First-principles data

1. nickel perrhenate [P$\bar{3}$m1], under biaxial strain of +1% in the (0001) plane: RS-DDH largest atomic spin magnetic moment 1.770 Bohr magnetons
2. Mn$_2$TiS$_6$ [P$\bar{3}$m1]: DFT (r2SCAN) largest atomic spin magnetic moment 3.183 Bohr magnetons